bare (101̄0) face of GaN, surface N atom (bonded to 3 Ga, and to O of the adsorbate; 0.1 Å below the adsorbate-free surface's top heavy atom) beside reacted RuO4 (split into O3Ru (on Ga and N) and O (on Ga)), at a coverage of 1.01/nm²; r²SCAN+rVV10 (remark: other products may be lower); distance from N to its nearest bonded Ga neighbour 1.96 angstrom; longest N-Ga bond distance 1.98 angstrom; N(surface)-O(adsorbate) bond distance 1.45 angstrom